First-principles data

When monoclinic TiSnS₂Se₂ (C2/m, No. 12) (+1% uniaxial deformation along [010]) is calculated with SCAN, the N(E) within ~0.2 eV of EF is 0.220 states/eV per atom.

We ran DFT-LDA on TlAlPAs (Pmm2) and found that its θD from the mean sound velocity is 272.5 K.